Computed values

quicklime (Fm-3m) (sheared along [11-2] on (111), cell otherwise free to relax) was studied in r2SCAN (remark: not checked against measurements; in r2SCAN an instability sets in before the peak), where its engineering shear strain γ at the ideal shear strength equals 42 %.